Computed values

low-cristobalite SiO2(101) (single-silanol coverage: 4.9 nm⁻²), band of the C-H stretch of CH bonded to two C and O (3 modes per cell) at the reacting site after the step O-H* + Hf(OiPr)4 → O-Hf(OiPr)3* + iPrOH, cell area 1.6 nm² / r2SCAN+rVV10 (remark: such values missed their lab check in r2SCAN+rVV10; the product may have lower forms) / ω_harm (lowest mode of the band) 2960 1/cm / harmonic frequency ω of the band's highest-frequency mode 2984 1/cm / harmonic IR band position for out-of-plane polarization 2975 1/cm / harmonic wavenumber for an electric field parallel to the surface 2970 1/cm